Computed values

Formula & Case & Functional & Remark & ¹⁷O quadrupole coupling constant (C_Q) [MHz] \\
\hline
a-InGaZnO$_4$ & O atom (bonded to 2 Ga and 2 Zn; 3.32 Å from the defect) at interstitial H (charge +1; as a hydroxyl; nearest metals Ga at 2.4 Å, In at 2.6 Å, Ga at 2.8 Å, Ga at 2.9 Å and Zn at 3.0 Å) & HSE06 on r²SCAN geometries & such values missed their lab check; a learned potential made the glass; includes a lasting rearrangement of the glass & 3.71 \\